compound & space group & system & functional & remark & result \\
\hline
Ta2W2Ru & C2/m & - & DFT-PBEsol & - & mean atomic volume 15.9 Å3/atom \\
B4PAsSb2 & R3m & under uniaxial strain of -0.5% in the [11-20] direction & DFT-HSE06 & without LO-TO splitting & top zone-centre optical mode 781 cm-1 \\
CuPt4 & I4/m & - & r2SCAN-L & - & DOS near E_F (about ±0.2 eV) 1.299 states/eV per atom \\
fluorite-type PtAl2 & Fm-3m & - & PET-OMAD-S (machine-learned potential) & without LO-TO splitting & top zone-centre optical mode 295 cm-1 \\